The (10$\bar{1}$0) facet of Pt-Cu-Sn compound PtCuSn$_{2}$ (P$\bar{3}$m1) (t$_{film}$ = 3.5 Å) was studied in DFT (LDA), where its workfunction equals 4.57 eV.
niobium monosulfide(11$\bar{2}$0) surface (P$\bar{6}$m2) (t$_{film}$ = 4.9 Å) was studied in DFT-PBEsol, where its workfunction equals 3.97 eV.